Calculated properties

## CaCdLaAg (space group P4mm, No. 99)
r²SCAN+SOC results
volume: 27.7 Å³/atom

## Ta₂W₃Ti₄ (space group P3̄m1, No. 164)
r2SCAN results
volume: 16.5 Å³/atom

## TaMoSiC₃ (space group P3m1, No. 156)
TM results
volume: 12.3 Å³/atom

## BaCu₂Bi₂ (space group P4/nmm, No. 129)
AM05 results
volume: 24.8 Å³/atom

## Sn₂Pb₂S₃Se (space group Cm, No. 8)
r2SCAN results
volume: 26.6 Å³/atom

## MgLaCu₂Ge₂ (space group P3̄m1, No. 164)
r2SCAN results
volume: 18.5 Å³/atom

## Al₂Si₂O₇ (space group C2/m, No. 12)
HSE06 results
volume: 9.7 Å³/atom

## In₆P₃NSb₂ (space group P3m1, No. 156)
PBEsol results
volume: 26.4 Å³/atom